Computed values

silanol-terminated SiO2 (α-cristobalite, (101) face) with 4.9 single ≡Si–OH sites per nm², Fe atom (in C4FeO4; bonded to 4 C, and to O of the surface) of the adsorbed product of the step Fe(CO)5 → Fe(CO)4* + CO, adsorbed at an areal density of 0.61/nm²
functional: r²SCAN ΔSCF on r²SCAN+rVV10 geometries
remark: its lab check passed, but had no case like this; its calibration, in a metal, may not carry over; the product may have lower forms; less sure, as electrons probably drifted into a level that the hole pulls down; less sure for a transition metal in a compound
EB(Fe 2p3/2) (adsorbate-free surface E_vac = 0, calibrated to one experimental line): 714.69 eV